Simulation summary

Formula	Case	Method	Remark	Average high-frequency dielectric constant ε∞
ZrO2 (polar orthorhombic Pca2₁) doped with Fe on 12.5% of the cation sublattice and charge-balanced by vacancies on 3.12% of O sites	no applied stress, one SQS realization with cell contents Zr28Fe4O62	GGA-PBEsol	not checked against measurements	5.77
Gd,Sc-codoped t-Hf0.5Zr0.5O2 (P42/nmc) with 6.25% Gd and 6.25% Sc on the cation sublattice and 3.12% of O sites vacant for charge compensation	no applied stress, one SQS realization with cell contents Hf14Zr14Gd2Sc2O62	HSE	not checked against measurements; the tetragonal cell is distorted, and is tetragonal only on average	4.50
tetragonal P42/nmc ZrO2 with La and Ta substituting 6.25% and 6.25% of the cations, respectively	film constrained in plane to the (001) net of the polar phase, biaxially strained by 0%, own lowest-energy orientation, alloy modeled by one Zr28La2Ta2O64 SQS	LDA	not checked against measurements	5.54
monoclinic (P21/c) Hf0.5Zr0.5O2 with Y on 12.5% of the cation sites and Ta on 12.5% of the cation sites	stress-free, one quasi-random Hf12Zr12Y4Ta4O64 cell	r²SCAN	not checked against measurements	4.71
HfO2 (polar orthorhombic Pca2₁) doped with Gd on 6.25% of the cation sublattice and charge-balanced by vacancies on 1.56% of O sites	no applied stress, one SQS realization with cell contents Hf30Gd2O63	HSE	not checked against measurements	4.37
tetragonal (P42/nmc) phase of Hf0.5Zr0.5O2 doped with Sr on 3.12% of cation sites, with 1.56% of the O sites vacant for charge compensation	film constrained in plane to the (111) net of the polar phase, biaxially strained by -2%, own lowest-energy orientation, alloy modeled by one Zr16Hf15SrO63 SQS	LDA	not checked against measurements; the tetragonal cell is distorted, and is tetragonal only on average	5.30
tetragonal (P42/nmc) HfO2 with Si on 6.25% of the cation sites and uncompensated vacancies on 3.12% of the O sites	stress-free, one quasi-random Hf30Si2O62 cell	LDA	not checked against measurements; the tetragonal cell is distorted, and is tetragonal only on average; the cell is held, and may deform if free	5.56
tetragonal (P42/nmc) ZrO2 with Ca on 3.12% of the cation sites and Nb on 6.25% of the cation sites	stress-free, one quasi-random Zr29Nb2CaO64 cell	GGA-PBEsol	not checked against measurements	5.60
tetragonal P42/nmc ZrO2 with Gd and Nb substituting 6.25% and 6.25% of the cations, respectively	no applied stress, one SQS realization with cell contents Zr28Gd2Nb2O64	GGA-PBEsol	not checked against measurements	5.60
P21/c monoclinic phase of ZrO2 with Ga dopants on 3.12% of cation sites and Nb co-dopants on 3.12%	no applied stress, one SQS realization with cell contents Zr30GaNbO64	r²SCAN	not checked against measurements	4.89
tetragonal (P42/nmc) phase of ZrO2 doped with Ga on 6.25% of cation sites, with 1.56% of the O sites vacant for charge compensation	film constrained in plane to the (111) net of the polar phase, biaxially strained by +1%, own lowest-energy orientation, alloy modeled by one Zr30Ga2O63 SQS	LDA	not checked against measurements	5.48
tetragonal (P42/nmc) Hf0.5Zr0.5O2 with N on 9.38% of the anion sites and compensating vacancies on 4.69% of the O sites	stress-free, one quasi-random Hf16Zr16O55N6 cell	GGA-PBEsol	not checked against measurements	5.70
tetragonal P42/nmc ZrO2 with Sc and Ta substituting 12.5% and 12.5% of the cations, respectively	no applied stress, one SQS realization with cell contents Zr24Sc4Ta4O64	GGA-PBEsol	not checked against measurements	5.57
monoclinic (P21/c) HfO2 with Sc on 6.25% of the cation sites and Nb on 6.25% of the cation sites	stress-free, one quasi-random Hf28Sc2Nb2O64 cell	LDA	not checked against measurements	5.12
tetragonal (P42/nmc) ZrO2 with Sr on 3.12% of the cation sites and Mo on 3.12% of the cation sites	stress-free, one quasi-random Zr30SrMoO64 cell	LDA	not checked against measurements	5.61
ZrO2 (polar orthorhombic Pca2₁) doped with Tb on 6.25% of the cation sublattice and charge-balanced by vacancies on 1.56% of O sites	no applied stress, one SQS realization with cell contents Zr30Tb2O63	LDA	not checked against measurements	5.41